Within r2SCAN+rVV10, WMo₃Te₂Se₆ [P3m1] is found to have a d_NN(Mo–Se) of 2.54 Å, a d_NN(W–Se) of 2.54 Å and a d_NN(Mo–Te) of 2.69 Å.
TaMnAl [R3̄m] was studied in r2SCAN, where its smallest manganese–manganese separation d_min equals 2.41 Å, its d_NN(Mn–Al) equals 2.47 Å, its smallest aluminum–aluminum separation d_min equals 2.50 Å, its d_NN(Ta–Mn) equals 2.90 Å and its d_NN(Ta–Al) equals 2.92 Å.
K₂SrCu₂Cl₆ [C2/m] was studied in r2SCAN+rVV10, where its d_NN(Cu–Cl) equals 2.21 Å, its d_NN(Sr–Cl) equals 2.85 Å and its d_NN(K–Cl) equals 3.10 Å.
Zr₂PdZn₂ [C2/m] was studied in r2SCAN, where its smallest zinc–zinc separation d_min equals 2.44 Å, its d_NN(Pd–Zn) equals 2.56 Å and its d_NN(Zr–Zn) equals 2.79 Å.
Within r2SCAN+rVV10, BaPt₂As [I4̄2d] is found to have a d_NN(Pt–As) of 2.41 Å and a d_NN(Ba–Pt) of 3.44 Å.
Within r2SCAN, HfMoFe₄ [F4̄3m] is found to have a smallest iron–iron separation d_min of 2.43 Å, a d_NN(Hf–Fe) of 2.87 Å and a d_NN(Mo–Fe) of 2.87 Å.
Y₃Cu₂CmO₈ [P4mm] was studied in r2SCAN, where its d_NN(Cu–O) equals 1.93 Å, its d_NN(Y–O) equals 2.24 Å and its shortest Cm–O bond length equals 2.30 Å.
Zn₂VO₄(OH) [Pnma] was studied in r2SCAN, where its d_NN(O–H) equals 0.97 Å, its d_NN(V–O) equals 1.65 Å and its d_NN(Zn–O) equals 1.94 Å.
(NH₄)₃Ta₂(NH)₃Cl₇ [Cmcm] was studied in r2SCAN+rVV10, where its d_NN(N–H) equals 1.02 Å, its d_NN(Ta–N) equals 1.93 Å, its d_NN(H–Cl) equals 1.94 Å and its d_NN(Ta–Cl) equals 2.42 Å.
Within r2SCAN, LaNb₂N₄ [Cmcm] is found to have a d_NN(Nb–N) of 2.05 Å and a d_NN(La–N) of 2.52 Å.
C6H14O6 [P21] was studied in r2SCAN+rVV10, where its d_NN(H–O) equals 0.98 Å and its d_NN(C–H) equals 1.09 Å.
Within r2SCAN+rVV10, C₁₆H₉N₃O₂ [Cc] is found to have a d_NN(C–H) of 1.08 Å, a d_NN(C–O) of 1.22 Å, a smallest nitrogen–nitrogen separation d_min of 1.30 Å, a d_NN(C–N) of 1.35 Å and a smallest carbon–carbon separation d_min of 1.38 Å.
Within r2SCAN, Tl₂MgO₄ [Imma] is found to have a d_NN(Mg–O) of 2.10 Å and a d_NN(Tl–O) of 2.16 Å.
Ba2Ni3Al9 [C2/c] was studied in r2SCAN, where its d_NN(Ni–Al) equals 2.54 Å and its d_NN(Ba–Al) equals 3.09 Å.
Within r2SCAN+U, thulium manganite [P6₃cm] is found to have a d_NN(Mn–O) of 1.87 Å and a d_NN(Tm–O) of 2.23 Å.
Ba₂BiSbO₆ [Pn3̄] was studied in r2SCAN, where its d_NN(Sb–O) equals 2.00 Å, its d_NN(Bi–O) equals 2.31 Å and its d_NN(Ba–O) equals 2.86 Å.
Within r2SCAN, Co₂NiAl₃ [P4/mmm] is found to have a d_NN(Co–Al) of 2.45 Å and a d_NN(Ni–Al) of 2.48 Å.
SrRhN [P4₂/mmc] was studied in r2SCAN, where its d_NN(Rh–N) equals 1.88 Å and its d_NN(Sr–N) equals 2.71 Å.
sodium tetrahydroxocuprate(II) [Pna2₁] was studied in r2SCAN+U, where its d_NN(O–H) equals 0.96 Å, its d_NN(Cu–O) equals 1.95 Å and its d_NN(Na–O) equals 2.26 Å.
Within r2SCAN, LaGaSi [I4₁md] is found to have a d_NN(Ga–Si) of 2.40 Å and a d_NN(La–Si) of 3.22 Å.
Within r2SCAN, Hf₂Ru₃Si₄ [C2/c] is found to have a d_NN(Ru–Si) of 2.35 Å and a d_NN(Hf–Si) of 2.68 Å.
Within r2SCAN, La₂Rh₅Cu₂In [P4/mbm] is found to have a d_NN(Rh–Cu) of 2.51 Å, a d_NN(La–Cu) of 2.73 Å and a d_NN(Rh–In) of 2.85 Å.
Within r2SCAN, Ra₂Sc₂O₅ [Pbam] is found to have a d_NN(Sc–O) of 1.97 Å and a d_NN(Ra–O) of 2.79 Å.
Sr₃LaIr₈ [R3m] was studied in r2SCAN, where its smallest iridium–iridium separation d_min equals 2.71 Å, its d_NN(Sr–Ir) equals 3.17 Å and its d_NN(La–Ir) equals 3.18 Å.